Computed values

We ran rev-vdW-DF2 on CC(C)O_ads on molybdenum (111) and found that its shortest bond from adsorbate C to surface Mo is 2.02 Å, its shortest bond from adsorbate O to surface Mo is 2.20 Å, its C-C bond length within the adsorbate is 1.42 Å and its C-O bond length within the adsorbate is 1.39 Å.